{"compound": "monoclinic ScGaYAlN4", "space_group": "Pm, #6", "method": "DFT (PBEsol)", "V/N [Å3/atom]": 13.1}
{"compound": "(110) orthorhombic ordered Ta0.5Nb0.5N surface", "space_group": "Cmc21, #36", "system": "12.3 Å thick film", "method": "vdW-DF-cx", "E_vac − E_F [eV]": 3.16}
{"compound": "zabuyelite (Li2CO3)", "space_group": "C2/c", "system": "(001) surface, 11.5 Å film", "method": "PBE0@PBE", "E_vac − E_VBM [eV]": 7.92}
{"compound": "(110) tetragonal LaNi2SiGe surface", "space_group": "I4mm, #107", "system": "4.1 Å thick film", "method": "DFT (PBEsol)", "DOS within ~0.2 eV of E_F [states/eV per atom]": 0.763}
{"compound": "monoclinic PdTa2S3Se3", "space_group": "Cm, #8", "system": "2D slab, 1 layer thick", "method": "PBE+D3(BJ)", "remark": "doubtful", "E_vac − E_F [eV]": 5.45}
{"compound": "Pb3S2Se", "space_group": "P-3m1", "method": "DFT (PBEsol)", "K_0 [GPa]": 58}
{"compound": "orthorhombic ordered Ge0.5Si0.5O2", "space_group": "C2221, #20", "method": "DFT (PBE)", "shear modulus (VRH average) [GPa]": 31.05, "modulus of elasticity (Hill average) [GPa]": 61.02}
{"compound": "RuCuAl4", "space_group": "P4/mmm", "method": "LAK", "DOS within ~0.4 eV of E_F [states/eV per atom]": 0.333}
{"compound": "VNbS4", "system": "2D slab", "method": "DFT (PBEsol)", "DOS within ~0.4 eV of E_F [states/eV per atom]": 0.593, "near-E_F spin polarization [%]": 16.65, "largest atomic spin magnetic moment [μB]": 0.792}
{"compound": "hexagonal La2Al2I", "space_group": "P63/mmc, #194", "system": "neutral I vacancy defect (v_I), 30-atom host supercell, chemical potentials taken from the elemental phases", "method": "SevenNet-l3i5 (machine-learned potential)", "defect formation enthalpy ΔH_f [eV]": 2.88}
{"compound": "tetragonal MoNi", "space_group": "P4/mmm, #123", "method": "DFT (PBEsol)", "C13 [GPa]": 217.8, "C33 [GPa]": 331.0, "C44 [GPa]": 157.7}
{"compound": "δ-tungsten mononitride", "method": "DFT (PBEsol)", "formation energy from the elements [eV atom⁻¹]": -0.29, "experiment": "formation enthalpy = -24.5 kJ/mol (δ, WC-type, 298 K)"}
{"compound": "tetragonal La2O2Te (lanthanum oxytelluride)", "space_group": "I4/mmm, #139", "method": "DFT (PBE)", "theoretical minimum vertical band gap [eV]": 2.115}
{"compound": "(010) monoclinic Ag2Cu3Al5 surface", "space_group": "C2/m, #12", "system": "8.3 Å thick film", "method": "PET-OMat-S (machine-learned potential)", "surface energy [J/m^2]": 1.06}
{"compound": "monoclinic ordered Cs1.5K4.5InAs3", "space_group": "Pm, #6", "method": "DFT (PBE)", "remark": "doubtful: the gap is so narrow that the bands may be inverted", "average electron effective mass [m_e]": 0.12}
{"compound": "rock-salt TiC", "space_group": "Fm-3m", "system": "neutral C vacancy, 32-atom cell, Ti-rich", "method": "PW91", "remark": "doubtful: it includes the strain energy of another functional's geometry", "defect formation enthalpy ΔH_f [eV]": -0.98}